[DFT-r2SCAN] amorphous In-Zn-O with In:Zn = 2:1, O atom (bonded to 3 In and 1 Zn at 1.97 to 2.18 Å), defect-free, quenched sample 1 (remark: such values missed their lab check; a learned potential made the glass): quadrupole coupling C_Q of ¹⁷O = -1.39 MHz, field-gradient asymmetry η = 0.25
[HSE06 on r2SCAN geometries] In-Ga-Zn oxide (amorphous, 10:1:1 metal atomic ratio), O atom (bonded to 4 In; 3.93 Å from the defect) at interstitial H (charge +1; as a hydroxyl; nearest metals In at 2.5 Å, In at 2.7 Å, Ga at 2.7 Å, In at 2.8 Å and In at 2.9 Å) (remark: such values missed their lab check; a learned potential made the glass; includes a lasting rearrangement of the glass): quadrupole coupling C_Q of ¹⁷O = 1.71 MHz